Calculated properties

[PBE] InBNP (P3m1): ΔH_f = -0.1 eV/atom
[r2SCAN] orthorhombic ordered TaW0.5Mo0.5C2 (Amm2, #38): ΔH_f = -0.3 eV/atom
[PBE] orthorhombic BNbO4 (Cmmm, #65) (remark: doubtful: it includes the strain energy of another functional's geometry): ΔH_f = -1.8 eV/atom
[optB88-vdW] rhombohedral ZrSiC2 (R3m, #160) (remark: doubtful: it includes the strain energy of another functional's geometry): ΔH_f = -0.1 eV/atom